| Compound | Space group | Method | Magnetization M [μ_B/atom] |
|---|---|---|---|
| LaAu2(SO4)4 | C2/m | r2SCAN meta-GGA | 0.04 |
| YCu3(OH)6Cl3 | P-3m1 | r2SCAN meta-GGA | 0.00 |